| compound | method | q_Mo (Hirshfeld, product 1) [e] | r_Ge–F (new bond in product 2) [Å] | Ge-F Mayer BO (bond formed, product 2) | Hirshfeld charge on Ge in the second product [e] |
|---|---|---|---|---|---|
| gas-phase abstraction reaction of MoF6 with GeH3 to give MoF5 and GeH3F | ωB97X-D3(BJ) | 1.08 | 1.75 | 0.92 | 0.41 |